Simulation summary

[HSE06] tetragonal WTa₅Ti₂ (No. 115): lowest zone-centre optic mode frequency (negative when imaginary) = 48.14 1/cm
[SevenNet-0 (machine-learned potential)] monoclinic MgIn₂Se₂Te₂ (No. 5): lowest zone-centre optic mode frequency (negative when imaginary) = 51.89 1/cm
[HSE06+D3(BJ)] C6H2F4 (P21/c): lowest zone-centre optic mode frequency (negative when imaginary) = 25.73 1/cm
[PET-OMat-S (machine-learned potential)] tetragonal Mn₄FeAl₅ (No. 123) (remark: doubtful: it relaxed to a cell whose proportions differ from the given one's by over 8%): lowest zone-centre optic mode frequency (negative when imaginary) = 89.07 1/cm
[PBEsol] Sc3Cu2Cd (P4/mmm): lowest zone-centre optic mode frequency (negative when imaginary) = 86.59 1/cm
[PBEsol] tetragonal Pb₄CaO₅ (No. 87): lowest zone-centre optic mode frequency (negative when imaginary) = -25.97 1/cm
[PET-OMat-S (machine-learned potential)] tetragonal LaCo₂Ga₂ (No. 129): lowest zone-centre optic mode frequency (negative when imaginary) = 54.54 1/cm
[vdW-DF] hexagonal SrAu₂ (No. 191): lowest zone-centre optic mode frequency (negative when imaginary) = 46.30 1/cm
[vdW-DF2] rhombohedral KNCO (No. 160): lowest zone-centre optic mode frequency (negative when imaginary) = 130.8 1/cm
[HSE06] orthorhombic NbRuMo₄ (No. 65): lowest zone-centre optic mode frequency (negative when imaginary) = 130.8 1/cm
[PET-OMat-S (machine-learned potential)] tetragonal Mn₅AlSi₄ (No. 123) (remark: doubtful: it relaxed to a cell whose proportions differ from the given one's by over 8%): lowest zone-centre optic mode frequency (negative when imaginary) = 84.45 1/cm
[HSE06] TiAg2Al (P4/mmm): lowest zone-centre optic mode frequency (negative when imaginary) = 85.81 1/cm
[PET-OMat-S (machine-learned potential)] tetragonal CoRhNi₄Zn₂C₂ (No. 139): lowest zone-centre optic mode frequency (negative when imaginary) = 60.97 1/cm
[PBEsol] orthorhombic AlNbRu₂Co₂ (No. 44): lowest zone-centre optic mode frequency (negative when imaginary) = -81.94 1/cm
[MACE-MPA-0 (machine-learned potential)] rhombohedral La₂Co₂Si (No. 166): lowest zone-centre optic mode frequency (negative when imaginary) = 59.49 1/cm
[HSE06] ZnY2Pd3 (P4/mmm): lowest zone-centre optic mode frequency (negative when imaginary) = 59.40 1/cm
[MACE-MPA-0 (machine-learned potential)] Pb2LaTaO6 (R-3): lowest zone-centre optic mode frequency (negative when imaginary) = 31.32 1/cm
[MACE-MPA-0 (machine-learned potential)] monoclinic Ni₃CuAl₄ (No. 10): lowest zone-centre optic mode frequency (negative when imaginary) = 84.60 1/cm
[r2SCAN] rhombohedral In₆AlSb₇ (No. 146): lowest zone-centre optic mode frequency (negative when imaginary) = 47.34 1/cm
[PET-OMat-S (machine-learned potential)] Zr8Co4SnSb3 (Cm): lowest zone-centre optic mode frequency (negative when imaginary) = 74.33 1/cm
[PET-OMat-S (machine-learned potential)] tetragonal LaPtPdIn₂ (No. 129): lowest zone-centre optic mode frequency (negative when imaginary) = 37.65 1/cm
[PBEsol] cubic Zn₂SiSe₄ (No. 227): lowest zone-centre optic mode frequency (negative when imaginary) = -25.40 1/cm
[MACE-MPA-0 (machine-learned potential)] tetragonal Sr₄CuO₅ (No. 87): lowest zone-centre optic mode frequency (negative when imaginary) = -169.4 1/cm
[MACE-MPA-0 (machine-learned potential)] AgNa2AsS4 (Pmn21): lowest zone-centre optic mode frequency (negative when imaginary) = 26.81 1/cm